First-principles data

## Zr4CuGaC2 (P-6m2, hexagonal)
r2SCAN results
average DOS within approximately ±0.2 eV of the Fermi level: 0.507 states/eV per atom

## Li2HfI6 (P-31m, trigonal)
HSE06+D3 results
mass density: 5.007 g/cm3
average nearest-neighbor distance ⟨dNN⟩: 2.864 angstrom
a: 7.208 angstrom
c lattice constant: 7.029 angstrom
average nearest-neighbor distance at the 3-coordinate I site: 2.918 angstrom

## Sc2SbO2 (I4/mmm, tetragonal)
MACE-MPA-0 (machine-learned potential) results
second-order elastic constant C44: 4.95 GPa
Hill-averaged Poisson ratio: 0.366

## Pb2Cd2SeSTe2 (Pm, monoclinic)
LDA results
lowest optical phonon frequency at Γ (imaginary shown as negative): 30.49 1/cm

## Ba2AsCl (R-3m, rhombohedral)
PBEsol results
remark: without LO-TO splitting
top zone-centre optical mode: 150 1/cm

## RhB2 (Pmmn, orthorhombic)
HSE06 results
remark: doubtful: it includes the strain energy of another functional's geometry
formation energy from the elements: -0.17 eV atom⁻¹

## CsRb2MgBr5 (Immm), +1.5% biaxial strain in the (100) plane
r2SCAN results
E_strain: 1.866 meV/atom
mean in-plane stress σ∥ (positive = tensile): 0.512 GPa

## Mg3IrNi2In3 (P-62m, hexagonal)
HSE06 results
average DOS within approximately ±0.2 eV of the Fermi level: 0.310 states/eV per atom

## ordered In0.25Ga0.75P (P3m1, trigonal), (10-10) biaxial strain, ε∥ = -3.6%, ε⊥ = 0
PBEsol results
remark: without LO-TO splitting
top zone-centre optical mode: 416 1/cm

## Zr2V3Al (R-3m)
PBEsol+DMFT results
largest paramagnetic-state d-shell local moment at long times: 0.510 μ_B
largest instantaneous d-shell magnetic moment: 1.984 μ_B
quasiparticle mass enhancement 1/Z: 1.311

## C15b MgCu4Sn, +2% isotropic strain within the (001) plane
AM05 results
average DOS within approximately ±0.2 eV of the Fermi level: 0.160 states/eV per atom

## ordered Hg0.25Cd0.75O (Pmmm, orthorhombic), under uniaxial strain of +3% in the [010] direction, other dimensions fixed
PBEsol results
E_strain: 6.223 meV/atom
σ (uniaxial, tension positive): 4.809 GPa

## Na2MnSnCl6 (R3, rhombohedral), lattice fixed to that of Na2MnSnBr6
HSE06 results
average nearest-neighbor distance ⟨dNN⟩: 2.652 angstrom
average nearest-neighbor distance at the 4-coordinate Cl site: 2.946 angstrom

## Ge3Sn6C (R3m, rhombohedral), under 1.5 GPa
PBEsol results
remark: without LO-TO splitting
top zone-centre optical mode: 527 1/cm

## Te2AsPCl2 (Pm, monoclinic)
rVV10 results
highest phonon frequency at q = 0 for the cell used in the calculation: 295.8 1/cm
ΔE_mix vs. P3m1 TeAsCl and P3m1 TePCl: -2.606 meV/atom

## Zn4Ag4Ge (I4/mmm)
PBEsol results
V/N: 15.6 Å³ per atom

## TiNbAlC (P-6m2, hexagonal)
rev-vdW-DF2 results
remark: doubtful: it includes the strain energy of another functional's geometry
formation energy from the elements: -0.70 eV atom⁻¹

## Sr2CuO2Cl (R-3m), on the lattice of Sr2CuO2Br
HSE06 results
computed lowest direct bandgap: 4.347 eV

## InGaSTe (P-3m1, trigonal), -1.5% isotropic strain within the (0001) plane
PET-MAD-S 1.6+D3(BJ) (machine-learned potential) results
V/N: 27.4 Å³ per atom

## Y2LuInO (P4/mmm, tetragonal), under 15 GPa
HSE06 results
computed E_gap: 0.00 eV

## CuTlTe2 (I-42d)
PBEsol results
remark: without LO-TO splitting
top zone-centre optical mode: 183 1/cm

## Th2N2Se (P-3m1, trigonal), under uniaxial strain of +2% in the [1-100] direction, other dimensions fixed
HISS+SOC results
computed lowest direct bandgap: 2.855 eV

## Ba2CaNbSe6 (C2/m, monoclinic)
HSE06 results
remark: doubtful: it includes the strain energy of another functional's geometry
formation energy from the elements: -1.49 eV atom⁻¹

## AlB4N5 (R3m, rhombohedral), under 10 GPa
r2SCAN results
remark: without LO-TO splitting
top zone-centre optical mode: 1297 1/cm